Calculated properties

Be₂ZnHgS₄ [P4̄2m] by GGA-PBEsol => hole mass (harmonic mean over directions) 0.404 m_e, shear modulus (Hill average) 36.36 GPa, Young's modulus (Hill average) 94.97 GPa, elastic constant C11 112.0 GPa, elastic constant C12 62.04 GPa
BaSr₂Ca₂O₅ [C2/m] by SCAN+rVV10 (remark: doubtful) => hole mass (harmonic mean over directions) 0.932 m_e
InSiO₃ [P3̄1m] by r²SCAN => hole mass (harmonic mean over directions) 1.024 m_e, highest zone-centre vibration of the computed cell 882.0 cm⁻¹
Na2SeS [P63mc] by GGA-PBEsol => hole mass (harmonic mean over directions) 0.655 m_e, shear modulus (Hill average) 13.38 GPa, Young's modulus (Hill average) 34.15 GPa, highest zone-centre vibration of the computed cell 343.1 cm⁻¹, energy of mixing from NaSe and NaS in the P63/mmc structure 10.84 meV/atom, Poisson's ratio (Hill average) 0.276
Al₃GaPSb₃ [Amm2] by HSE06 => hole mass (harmonic mean over directions) 0.190 m_e
MgK2ZnH5F [I4mm] by GGA-PBEsol => hole mass (harmonic mean over directions) 0.474 m_e, shear modulus (Hill average) 25.18 GPa, Young's modulus (Hill average) 62.31 GPa, highest zone-centre vibration of the computed cell 1390 cm⁻¹, Poisson's ratio (Hill average) 0.237, longitudinal speed of sound in a polycrystal 5.277 km/s
Li₂ZnGeTe₄ [I4̄] by r²SCAN => hole mass (harmonic mean over directions) 0.356 m_e
Ag₂AlGaS₄ [I4̄] by WC => hole mass (harmonic mean over directions) 0.534 m_e
Lu₂BiPO₈ [C2] by r²SCAN (remark: doubtful) => hole mass (harmonic mean over directions) 2.169 m_e
CsRbCaBr4 [I4mm] by HLE17 => hole mass (harmonic mean over directions) 3.228 m_e
BaGaPO [P3m1] by mBEEF => hole mass (harmonic mean over directions) 0.267 m_e
RbY₂TlS₄ [P6̄m2] by GGA-PBEsol => hole mass (harmonic mean over directions) 0.855 m_e, shear modulus (Hill average) 27.71 GPa, Young's modulus (Hill average) 69.87 GPa, elastic constant C11 86.47 GPa, elastic constant C12 30.16 GPa